- AlN (aluminium nitride) [F-43m], Sc substituting for Al at an intrinsic stacking fault (ISF) on (111), q = 0, with respect to the same defect in the bulk: r2SCAN (VASP) (remark: not checked against measurements) site energy at 0.3 Å from the fault center toward the cation face (hexagonal stacking) -0.055 eV, segregation energy E_seg (negative if favourable) in locally hexagonal stacking, 2.2 Å from the fault centre on the anion-face side 0.024 eV, site energy at 2.8 Å from the fault center toward the cation face (cubic stacking) -0.093 eV, site energy E_site in cubic (ABC) stacking at a distance of 4.7 Å from the central plane of the fault in the anion-face direction -0.012 eV, site energy E_site in cubic (ABC) stacking at a distance of 12.3 Å from the central plane of the fault in the anion-face direction 0.001 eV
- Ir (iridium) [Fm-3m], foreign Mo atom on the (111) crystal face, with respect to substitutional Mo on a mid-terrace top-layer Ir site, unreconstructed stepped (332) surface with 12.5 Å wide terraces separated by close-packed, {111}-microfaceted B steps, one Mo every 8.1 Å along the step direction: RPBE on rescaled PBEsol geometries (remark: not checked against measurements) site energy for substitution of a step-edge Ir atom -0.03 eV, site energy E_site of an impurity substituting for an outermost-layer Ir atom at the bottom of the step -0.35 eV, site energy E_site as an adatom attached to the step edge (bulk reference for the extra host Ir atom) 0.85 eV, relative energy of the adatom-on-terrace configuration (additional Ir atom taken at the bulk energy per atom) 1.55 eV
- BP [F-43m], Y on B's site at the coherent twin boundary on (111), a rotation twin, charge 0, relative to its site in the bulk: HSE06 on r2SCAN geometries (VASP) (remark: not checked against measurements; a lower structure may be missing) segregation energy E_seg (negative if favourable) in locally hexagonal stacking, 1.0 Å from the fault centre on the anion-face side 0.068 eV, site energy at 1.6 Å from the fault center toward the cation face (cubic stacking) -0.321 eV
- Al3Sc (scandium trialuminide) [Pm-3m], Ru substituting for Sc at the (111) antiphase boundary, shift vector (1/2)[1-10], taking its bulk site as zero: RPBE on rescaled r2SCAN geometries (VASP) (remark: not checked against measurements; the reference site may not be converged; a lower structure may be missing) segregation energy at a site with 11 aluminum and 1 scandium neighbours, 1.2 Å from the fault centre -0.808 eV, site energy ΔE for 12-fold Al coordination, 3.5 Å from the central plane of the planar defect -0.124 eV
- Au (gold) [Fm-3m], substitutional Sn solute on the Au site at a coherent (111) twin boundary, with respect to the same site in the bulk: RPBE on rescaled r2SCAN geometries (VASP) (remark: not checked against measurements) site energy ΔE in a hexagonal (ABA) stacking environment, 0.0 Å from the central plane of the planar defect -0.039 eV, site energy at 2.4 Å from the fault center (cubic stacking) -0.026 eV
- Ag (elemental silver) [Fm-3m], substitutional Ca solute on the Ag site at a coherent (111) twin boundary, with respect to the same site in the bulk: PBEsol on rescaled r2SCAN geometries (VASP) (remark: not checked against measurements) site energy ΔE in a hexagonal (ABA) stacking environment, 0.0 Å from the central plane of the planar defect -0.019 eV, site energy at 2.4 Å from the fault center (cubic stacking) -0.016 eV
- Co (cobalt metal) [Fm-3m], foreign Sn atom on the (111) crystal face, with respect to substitutional Sn on a mid-terrace top-layer Co site, unreconstructed stepped (332) surface with 11.3 Å wide terraces separated by close-packed, {111}-microfaceted B steps, one Sn every 7.3 Å along the step direction: r2SCAN+rVV10 on rescaled PBEsol geometries (remark: not checked against measurements) site energy for substitution of a step-edge Co atom -0.45 eV, site energy E_site of an impurity substituting for an outermost-layer Co atom at the bottom of the step 1.60 eV, site energy E_site as an adatom attached to the step edge (bulk reference for the extra host Co atom) -0.06 eV, relative energy of the adatom-on-terrace configuration (additional Co atom taken at the bulk energy per atom) 0.49 eV
- Al [Fm-3m], interstitial He at the coherent twin boundary on (111), relative to its lowest site in the bulk: PBEsol on rescaled r2SCAN geometries (VASP) (remark: not checked against measurements) site energy ΔE for 3-fold Al coordination, 0.0 Å from the central plane of the planar defect -0.177 eV